- In–N bond cleavage in In(OH)F(H2O)-NHIn(OH)2(H2O) (a cluster model of InN) by HF together with H3O⁺ in aqueous solution, 3 additional explicit water molecules, 1 M preassociated etchant, incoming ligand binds to the metal first: ωB97M-V/SMD//B3LYP-D4 (remark: this method missed its lab check; includes the metal's uptake of water; the metal may hold too few waters; forms with a further bridge, which can be much lower, were left out) complexation free energy at 25 °C (reactant complex minus separated reactants) -102.9 kJ/mol, G_rel of the 1st TS (forming In–F bond, 25 °C, zero at separated reactants) -95.7 kJ/mol, Gibbs energy with respect to the infinitely separated reactants of the intermediate with the bond intact and a new group other than water coordinated to the metal at 25 °C -132.8 kJ/mol, G(TS2) − G(separated reactants) for In–N bond breaking with H transfer at 25 °C -50.7 kJ/mol, free energy of the product complex with respect to the isolated reactants at 25 °C -134.0 kJ/mol
- aqueous cleavage of the Si-B bond of SiH2(OH)-BH3⁻ (a cluster model of boron-doped silicon) by water, direct pathway with no adduct intermediate, in pure water, 3 extra water molecules treated explicitly: LC-ωPBE-D3(BJ)/SMD//B3LYP-D4 (remark: this method missed its lab check) complexation free energy at 25 °C (reactant complex minus separated reactants) 16.7 kJ/mol, Gibbs free energy of the first transition state (H transfer) relative to the separated reactants at 25 °C 140.1 kJ/mol, ΔG(INT) vs. separated reactants (bond intact, 25 °C) 49.9 kJ/mol, Gibbs energy of the second transition state relative to the separated reactants (Si-O forms and Si-B breaks, 25 °C) 63.5 kJ/mol, free energy of the product complex with respect to the isolated reactants at 25 °C -72.0 kJ/mol
- Ge–Ge bond cleavage by water in the Ge cluster model GeH2(GeH3)-GeH3 in the aqueous phase, direct pathway with no adduct intermediate, in pure water, 3 extra water molecules treated explicitly: ωB97M-V/SMD//B3LYP-D4 (remark: this method missed its lab check) complexation free energy at 25 °C (reactant complex minus separated reactants) 20.1 kJ/mol, intermediate free energy referenced to the free reactants (bond broken, entering group bonded to the centre, 25 °C) 154.5 kJ/mol, free energy of the product complex with respect to the isolated reactants at 25 °C 36.3 kJ/mol
- Ge-Si oxidation reaction of Ge(SiH3)F2-SiH3 (a molecular model of SiGe) with aqueous peroxyacetic acid, multistep oxidation in 1 M etchant with 3 extra explicit solvent waters: ωB97M-V/SMD//B3LYP-D4 (remark: this method missed its lab check) complexation free energy at 25 °C (reactant complex minus separated reactants) 19.3 kJ/mol, ΔG‡(TS1) vs. separated reactants (Si–O formation + H transfer, 25 °C) 51.9 kJ/mol, Gibbs energy at 25 °C of intermediate 1 (bond not yet cleaved) with respect to the infinitely separated reactants 32.8 kJ/mol, free energy of INT2 (bond broken, no replacement group bound) with respect to the isolated reactants at 25 °C 34.3 kJ/mol, Gibbs energy of the third transition state relative to the separated reactants (Ge-O forms, O-O breaks and H transfer, 25 °C) 63.4 kJ/mol, free energy of the product complex with respect to the isolated reactants at 25 °C -436.8 kJ/mol